With r2SCAN on r2SCAN+rVV10 geometries, we obtain for a Ti atom (in F3Ti; bonded to 3 F, and to 2 O of the surface) of the adsorbed product of the step O-H* + TiF4 → O-TiF3* + HF on surface-hydroxylated anatase TiO2(001) (4.7 OH_t/nm²) (coverage 0.78 per nm²) (remark: the real surface's full reconstruction is left out; the product may have lower forms; less sure, as electrons probably drifted into a level that the hole pulls down) a Bader charge of Ti (with the core hole, counting its charge) of 2.23 e and an adsorbate's gain of Bader electrons with the core hole (which overstates the charge transfer) of 0.60. With HSE06-D3(BJ)//r2SCAN+rVV10, we obtain for the reaction Fe(CH3)* + Cl* → Fe vacancy + FeCl(CH3)(g) at a top Fe atom (originally bonded to 5 Cl) on (10-14) FeCl2 (1.50 nm² cell) (remark: not checked against measurements; includes a rearrangement of the surface; the vacancy's form may be peculiar to r2SCAN+rVV10) a desorption energy of the etch product of 3.03 eV. Calculations on CH3N(CH3)CH2C(CH3)O on dmap-precovered Al/Ni-terminated NiAl(110) (2.4 dmap/nm²) (1.64 nm² cell, dmap: 1-dimethylamino-2-propoxide) with rev-vdW-DF2 (remark: this method missed its lab check on clean surfaces; the layer has a lower arrangement that the search missed; the clean surface's cell may differ in width; it binds differently on the clean surface) yield a change in adsorption energy from the clean surface (positive if weaker) of 1.10 eV. With RPBE, we obtain for a Σ9 (221)[1-10] symmetric tilt grain boundary in face-centred cubic Al with Cd replacing Al at the boundary (one Cd atom per 0.48 nm² of boundary, pulled along its normal at 0 K with the lateral lattice held, 80-site bicrystal 5.6 Å across at its narrowest with boundaries 14 Å apart, strain counted from the clean bicrystal's length, tension positive) a normal stress (at 13.5% strain) of 4.7 GPa and a normal stress (at 15% strain) of 5.1 GPa. Calculations on a Sb_Si-Sb_Si pair in silicon-I (net spin 0 μB at charge +2 and 1 μB at charge +1) with r2SCAN (remark: the pair isn't bound at some charges; depends on the cell's size; such barriers missed their lab check, and real ones can be far lower) yield a Marcus capture barrier (electron capture at charge +2) of 1.26 eV. Calculations on Ru(C2H5)Cp(CO)2 adsorbed on Ru(0001) precovered with 7.5 O per nm² (1.59 nm² cell) with RPBE//rev-vdW-DF2 (remark: the same calculation in rev-vdW-DF2 missed its lab check on clean surfaces; an adsorbed state may be short-lived) yield an adsorption energy (negative if bound) of 0.30 eV and a change in adsorption energy from the clean surface (positive if weaker) of 0.65 eV. Calculations on the ligand-exchange equilibrium [Pt(NH3)(OH)4(H2O)] + NH3 ⇌ [Pt(NH3)2(OH)4] + H2O in water with ωB97M-V/SMD//B3LYP-D4 with 12 explicit outer waters plus a DLPNO-CCSD(T) correction found without them (remark: not checked against measurements, and ωB97M-V/SMD's mean absolute error on binding constants is 2.5 log units) yield a log10 of the equilibrium constant at 25 °C of 11.2. Calculations on bulk GaAs (F-43m) in which 3.12% of the gallium sites are occupied by scandium (impurity density 6.9×10²⁰ cm⁻³) (periodic array of neutral dopants, at the undoped r2SCAN lattice, no spin-orbit coupling) with r2SCAN (remark: not checked against measurements) yield a calculated band gap of the undoped host of 0.926 eV and a calculated gap between the doped cell's filled and empty bands (at the sampled k-points) of 1.047 eV.